DFT results

- calcite-type iron(II) carbonate: GGA-PBE density 3.876 g/cm³, mean distance to the nearest neighbour 1.469 Å, lattice constant a 4.740 Å, lattice constant c 15.30 Å, mean distance from the Fe site to its 6 nearest neighbours 2.157 Å [experiment: density = 3.9 g/cm³ (siderite), a = 4.72, c = 15.46 Å (siderite)]